At the MACE-MPA-0 (machine-learned potential) level, cubic SrPbCrReO6 (No. 216) (remark: doubtful: the cell and its end members may not have kept one structure) shows a ΔE_mix vs. Fm-3m Sr2CrReO6 and Fm-3m Pb2CrReO6 of 8.917 meV per atom.